First-principles data

Cs<sub>10</sub>Mg<sub>7</sub>Zn<sub>3</sub>As<sub>10</sub> in P-4m2, No. 115 | r2SCAN+rVV10 | net spin moment 0.00 μB/atom